Computed values

formula	system	theory	remark	result
(-111)-oriented monoclinic ZrO2 after surface hydroxylation (4.5 × 10¹⁴ OH/cm² in bridging sites)	C atom (bonded to 3 H and C; one of 4 alike) of intact adsorbed SiH2(NEt2)2, surface coverage 0.75 nm⁻²	r²SCAN+rVV10	a bond of the surface opens	length of the C–H bond 1.09 Å; carbon–carbon bond length 1.52 Å; vertical distance above the highest heavy atom of the adsorbate-free surface 3.0 Å
hydroxylated anatase TiO2(001) at a terminal OH coverage of 4.7 nm⁻²	C atom (in C4H9O; bonded to 3 H and C; one of 3 alike) of the adsorbed product of the step OH* + tBuOH → OtBu* + H2O, surface coverage 0.78 nm⁻²	r²SCAN+rVV10	the real surface's full reconstruction is left out; the product may have lower forms	length of the C–H bond 1.09 Å; carbon–carbon bond length 1.52 Å; vertical distance above the highest heavy atom of the adsorbate-free surface 2.1 Å
SiO2(101) (α-cristobalite, OSiMe3: 2.4 nm⁻², OH: 2.4 nm⁻²)	C atom (in a molecule with no bond to the surface; bonded to 3 H and C; one of 3 alike) of intact adsorbed (3-aminopropyl)triethoxysilane, surface coverage 0.61 nm⁻²	r²SCAN+rVV10	one of several forms of this termination	length of the C–H bond 1.09 Å; carbon–carbon bond length 1.51 Å; vertical distance above the highest heavy atom of the adsorbate-free surface 3.1 Å
(2×2)-O/Ru(0001) (0.25 ML, hcp hollow)	C atom (in CH3O; bonded to 3 H and O) of the adsorbed product of the step MeOH → OMe* + H* (MeOH dissociates at a bond to H), surface coverage 0.99 nm⁻²	r²SCAN+rVV10	the product may have lower forms	length of the C–H bond 1.09 Å; length of the C–O bond 1.43 Å; vertical distance above the highest heavy atom of the adsorbate-free surface 1.8 Å
amorphous Si3N4 with areal densities of 4.3 × 10¹⁴ NH2/cm² and 4.3 × 10¹⁴ NH/cm²	C atom (in a molecule with no bond to the surface; bonded to 3 H and Si; one of 3 alike) of intact adsorbed SiMe3(NMe2), surface coverage 0.86 nm⁻²	r²SCAN+rVV10	one small patch, and a learned potential made the glass; the surface is metastable, as it has a lower form	length of the C–H bond 1.09 Å; length of the C–Si bond 1.87 Å; vertical distance above the highest heavy atom of the adsorbate-free surface 1.9 Å
bare W(110) surface	C atom (in CH3N; bonded to 3 H and N) of the adsorbed product of the step NMe2* → NMe* + CH3* (earlier: NMe2 is adsorbed alone), surface coverage 0.88 nm⁻²	r²SCAN+rVV10	the product may have lower forms	length of the C–H bond 1.09 Å; length of the C–N bond 1.47 Å; vertical distance above the highest heavy atom of the adsorbate-free surface 2.8 Å
hydroxyl-covered monoclinic HfO2(-111) with OH densities of 2.3 nm⁻² (terminal) and 2.3 nm⁻² (bridging)	C atom (bonded to 2 H, N and C; one of 2 alike) of intact adsorbed SiH3(NEt2), surface coverage 0.76 nm⁻²	r²SCAN+rVV10	-	length of the C–H bond 1.09 Å; length of the C–N bond 1.49 Å; carbon–carbon bond length 1.52 Å; vertical distance above the highest heavy atom of the adsorbate-free surface 1.2 Å
bare Ta(110)	C atom (in C8H13Pt; bonded to H and 2 C, and to 2 Ta of the surface) of reacted Pt(MeCp)Me3 (split into C8H13Pt (on Ta) and CH3 (on Ta)), coverage 0.81 per nm²	r²SCAN+rVV10	other products may be lower	length of the C–H bond 1.14 Å; smallest bond length d(C–C) 1.48 Å; largest bond length d(C–C) 1.54 Å; d_min(C_ads–Ta_surf) 2.28 Å; max. C-Ta bond length (adsorbate-substrate) 2.44 Å; vertical distance above the highest heavy atom of the adsorbate-free surface 1.9 Å